Computed values

| Crystal | Symmetry | Method | Remark | Magnetic moment per atom [Bohr magnetons per atom] |
|---|---|---|---|---|
| Hg₂AgZr | P4/mmm | GGA-PBE | - | 0.00 |
| B₂AsP | R3m | r2SCAN+rVV10 | - | 0.00 |
| Li₅RbO₃ | P4/mmm | GGA-PBE | - | 0.00 |
| La2AlSi2 | Cmcm | r²SCAN | - | 0.12 |
| CaK₂F₄ | Pbam | r2SCAN+rVV10 | - | 0.00 |
| strontium chromate (SrCrO₄) | I4₁/amd | r2SCAN+rVV10 | - | 0.00 |
| Nd2NiPd | Pnma | r²SCAN | 4f moments left out | 0.00 |
| AlGaPSe | R3m | optB86b-vdW | - | 0.00 |
| PbPt₂Y | P6₃/mmc | r2SCAN+rVV10 | - | 0.00 |
| YPd2Bi | Fm-3m | r2SCAN+rVV10 | - | 0.00 |
| BiSbS3 | Pnma | r²SCAN | - | 0.00 |
| CdPtSi | F4̄3m | r²SCAN | - | 0.00 |
| Pb₅Pd₄ | R3m | r2SCAN+rVV10 | - | 0.00 |
| Hf4CS | P63/mmc | r²SCAN | - | 0.00 |
| Ca2OsH6 | Fm-3m | r²SCAN | - | 0.00 |
| Mn₈Sr₈O₂₁ | P2/m | r2SCANh | - | 0.00 |
| TlH₄F₅ | I4₁/a | r2SCAN+rVV10 | - | 0.00 |
| Sc₂LiNaO₄ | R3̄m | r²SCAN | - | 0.00 |
| antiperovskite SnSr₃O | Pm3̄m | GGA-PBE | - | 0.00 |
| Rh₂SmSi₂ | I4/mmm | r²SCAN | 4f moments left out | 0.00 |
| Pr2FeCoSi6 | P4mm | r²SCAN | 4f moments left out | 0.00 |
| ZnSrSi | P6₃/mmc | r²SCAN | - | 0.00 |
| LaPdBi | F-43m | r²SCAN | - | 0.00 |
| PbThLaAs | P4/nmm | r²SCAN | - | 0.00 |